{"formula": "MnInCl3", "sg": "C2/m", "xc": "HSE06", "sizes of the largest moments within atomic spheres (Mn) [μB]": 4.46}
{"formula": "In₆AsO₁₂", "sg": "R3̄", "xc": "HSE06", "sizes of the largest moments within atomic spheres (O) [μB]": 0.16}
{"formula": "MnBa₂B₆O₁₂", "sg": "R3̄", "xc": "HSE06", "sizes of the largest moments within atomic spheres (Mn) [μB]": 4.33}
{"formula": "HfMnO₄", "sg": "P2/c", "xc": "HSE06", "sizes of the largest moments within atomic spheres (Mn) [μB]": 2.56}
{"formula": "VCuO₃F", "sg": "P1̄", "xc": "HSE06", "sizes of the largest moments within atomic spheres (Cu) [μB]": 0.77}
{"formula": "KCaRu2O8", "sg": "P-3m1", "xc": "HSE06", "sizes of the largest moments within atomic spheres (Ru) [μB]": 0.61, "sizes of the largest moments within atomic spheres (O) [μB]": 0.16}
{"formula": "C₆H₁₂N₂NiO₆", "sg": "P2₁", "xc": "HSE06", "sizes of the largest moments within atomic spheres (Ni) [μB]": 1.67}
{"formula": "Ni₄MgO₈", "sg": "R3̄m", "xc": "HSE06", "sizes of the largest moments within atomic spheres (Ni) [μB]": 1.72}
{"formula": "BaAgCdCl6", "sg": "C2", "xc": "HSE06", "sizes of the largest moments within atomic spheres (Ag) [μB]": 0.43, "sizes of the largest moments within atomic spheres (Cl) [μB]": 0.12}
{"formula": "HgCa₂NaF₈", "sg": "Pmmm", "xc": "HSE06", "sizes of the largest moments within atomic spheres (Hg) [μB]": 0.33, "sizes of the largest moments within atomic spheres (F) [μB]": 0.17}
{"formula": "MnNaICl₂", "sg": "P2₁/m", "xc": "HSE06", "sizes of the largest moments within atomic spheres (Mn) [μB]": 4.39}
{"formula": "OsBiY₂O₈", "sg": "Cmmm", "xc": "HSE06", "sizes of the largest moments within atomic spheres (Os) [μB]": 0.72}